Computed values

LDA on r²SCAN+rVV10 geometries run on a free-standing (001) film of 6 cation layers cut from polar orthorhombic (Pca21) HfO2, polar axis c, 1×2 cell, with 2 × (OH⁻ added on the positive face and H⁺ added on the negative face), doped with 2 Dy for Hf and 1 O vacancy per 52 Å² cell, dopants in the outermost cation layer at the polarization's positive face (remark: the same calculation in r2SCAN+rVV10 missed its lab check; includes a lasting rearrangement of the host; the doped film is only metastable with the dopants in the middle) finished: segregation energy from the film's middle (negative if favorable) = -0.086 eV per Dy
ωB97X-D3(BJ) run on gaseous RuMe3⁺, triplet, cation of: trimethylruthenium finished: shortest centre–ligand Ru–C bond distance = 1.976 Å, longest Ru–C distance from the central atom to a ligand = 1.993 Å, minimum bond angle θ(C–Ru–C) = 98 degrees, largest angle subtended at Ru by two C atoms = 105 degrees
r²SCAN-D4//PBE0-D3(BJ) run on the gas-phase reaction Sn(acnac)2 → Sn(acnac) + acnac, acnac: 4-methylamino-3-penten-2-onato (remark: not checked against measurements) finished: BDE at 298 K = 312.0 kJ/mol
LAK on r²SCAN geometries run on a-In-Zn-O (cation ratio In:Zn = 1:5), O atom (bonded to 1 In and 3 Zn; 2.73 Å from the defect) at interstitial H (charge -1; as H on metal; nearest metals Zn at 1.6 Å, In at 2.1 Å, Zn at 2.6 Å, Zn at 3.2 Å and Zn at 3.2 Å) (remark: such values missed their lab check; a learned potential made the glass; usually not the lowest form at this charge) finished: ¹⁷O quadrupole coupling constant (C_Q) = 1.90 MHz
HSE06 on r²SCAN geometries run on a-In-Zn-O (cation ratio In:Zn = 5:1), O atom (bonded to 2 In and 1 Zn; to 3 In and 1 Zn without the defect; 3.99 Å from the defect) at an O vacancy holding one H (charge +1; as H on metal; the missing O was bonded to 4 In and 1 Zn; nearest metals Zn at 1.9 Å, In at 2.4 Å, In at 2.6 Å, In at 2.8 Å and In at 2.8 Å) (remark: such values missed their lab check; a learned potential made the glass) finished: ¹⁷O quadrupole coupling constant (C_Q) = 4.38 MHz
RPBE run on a single Ti adatom at a close-packed step of Mo(110) finished: step-foot site energy referenced to the terrace = -0.718 eV
LAK on r²SCAN geometries run on a-InGaZnO (In:Ga:Zn = 2:1:1), Zn atom (neighbours O at 1.88, 2.04, 2.18 and 2.21 Å; H at 1.93 Å; nearest metal Ga at 2.85 Å; 1.93 Å from the defect) at an O vacancy holding one H (charge +1; as H on metal; the missing O was bonded to 2 In and 2 Zn; nearest metals Zn at 2.0 Å, In at 2.2 Å, In at 2.2 Å, Zn at 2.5 Å and Zn at 3.5 Å) (remark: such values missed their lab check; a learned potential made the glass; the sign means little, as η is near 1) finished: C_Q (e²qQ/h) of ⁶⁷Zn = -32.4 MHz, quadrupole asymmetry parameter η = 0.90
ωB97M-V//ωB97X-D3(BJ) run on gas-phase dissociation GaCl(OEt)⁺ → Ga(OEt)⁺ + Cl (remark: not checked against measurements) finished: dissociation energy D_0 = 3.36 eV
r²SCAN+rVV10 run on slab model of the orthorhombic Pca21 HfO2 (111) surface (free-standing, 5 cation layers), polar axis c, with 2 H2O taken up on each face and 1 × (H⁺ taken off on the positive face and H⁺ added on the negative face) per 45 Å² cell (remark: not checked against measurements) finished: deviation of the cation interplanar spacing d_1,2 from its bulk value (planes indexed from the surface with positive polarization charge) = 0.1 %, deviation of the cation interplanar spacing d_2,3 from its bulk value (planes indexed from the surface with positive polarization charge) = -0.2 %, deviation of the cation interplanar spacing d_3,4 from its bulk value (planes indexed from the surface with positive polarization charge) = 0.0 %, deviation of the cation interplanar spacing d_4,5 from its bulk value (planes indexed from the surface with positive polarization charge) = 0.0 %
rev-vdW-DF2//r²SCAN+rVV10 run on non-crystalline Si3N4 with 4.3 surface NH2 and 4.3 surface NH per square nanometer, H2O adsorbed on a full inhibitor layer of methanesulfonic acid (bound by MeSO3H + NH2* → CH3SO3* + NH3; 3.4 per nm²), 1.16 nm² cell (remark: r2SCAN+rVV10 missed its lab check on layers' densities and losses; one patch of a glass that a learned potential made; the slab has a lower form) finished: molecular E_ads, negative for exothermic adsorption = -0.55 eV
LAK on r²SCAN geometries run on Ge-substituted 3C-SiC (F-43m) at a doping level of 1.5×10²¹ atoms/cm³ (3.12% of C lattice positions), periodic array of neutral dopants, at the undoped r2SCAN lattice, no spin-orbit coupling (remark: not checked against measurements; the valence band edge is ill-defined) finished: energy shift upon doping of the lowest component of the split valence band maximum = -0.410 eV, share of the valence-band-edge spectral weight in the lowest split level = 49 %, doping-induced shift of the second-lowest sublevel of the split valence band edge = 0.532 eV, weight of the second-lowest split VBM level in the spectral function = 48 %
B2GP-PLYP-D3(BJ)//ωB97X-D3(BJ) run on removal of one chlorine atom from an isolated ReCl5 molecule to leave ReCl4 (remark: not checked against measurements) finished: D_0 = 2.80 eV